Simulation summary

crystal	symmetry	theory	hyperbolic bandwidth [eV]	mean imaginary dielectric constant ε₂ due to interband transitions at wavelengths of 800 to 2500 nm
BaCu2Zn2	C2/c	r²SCAN	0.00	39
Ba1 Ga1 Ni2	P6$_{3}$/mmc, #194	r²SCAN	0.02	19
Ag1 Au1 La2	Pmn2$_{1}$, #31	r²SCAN	0.00	44
Ba3Rh2Ga4	C2/m	r²SCAN	0.00	33
Ca2Pt4CuSb3	P-4m2	r²SCAN	0.00	24
Ag1 Au5 Y6	Cmmm, #65	r²SCAN	0.00	29
Ag2 Ga2 Sn1	P4/mbm, #127	r²SCAN	0.00	88
ScHfNi2	Amm2	r²SCAN	0.00	40
Ir3 Y2 Zr1	P$\bar{3}$m1, #164	r²SCAN	0.00	32
Mg1 Rh6 Sc5	Immm, #71	r²SCAN	0.00	43
Al4 Pt3 Ru1 Y2	P$\bar{4}$m2, #115	r²SCAN	0.00	34
SrPd4P2	P42/mnm	r²SCAN	0.00	40
La2 Ni3	Cmce, #64	r²SCAN	0.00	43
Bi1 Se3 Si2 Y6	C2/m, #12	r2SCAN+rVV10	0.00	5.2
Au2 Cu5 Zn4	C2/m, #12	r²SCAN	0.00	33
Nb4 Ta4 Ti3	C2/m, #12	r²SCAN	0.00	53
Ag2 In1 Sr1	P6$_{3}$/mmc, #194	r²SCAN	0.00	22
B2 Nd1 Rh3	P6/mmm, #191	r²SCAN	0.00	31
Pt1 Rh1 Si2 Y1	I$\bar{4}$m2, #119	r²SCAN	0.00	32
Cd3 Li1	P6$_{3}$/mmc, #194	r²SCAN	0.00	40
Mg2 Sc1 Zn9	R$\bar{3}$m, #166	r²SCAN	0.00	46
Ca2Pt5P2	P4/mmm	r²SCAN	0.00	39
Ag3 Ru1 Y4	P4/mmm, #123	r²SCAN	0.00	26
Al2 Ni1 Zr1	Pnma, #62	r²SCAN	0.00	41
Al1 Hf1 Rh2	P4/mmm, #123	r²SCAN	0.25	20
VRh8	I4/mmm	r²SCAN	0.00	100
Cu8 Mg1	I4/mmm, #139	r²SCAN	0.00	9.8
LaPt2Al2	I4/mmm	r²SCAN	0.00	31
Al1 Hf6 Sn1	P4/mmm, #123	r²SCAN	0.00	48
La2Pt4SnSi3	P-4m2	r²SCAN	0.00	29
Ag2 Al1 Ga1 Sr1	Imm2, #44	r²SCAN	0.00	24
HfPdAl	Pnma	r²SCAN	0.00	39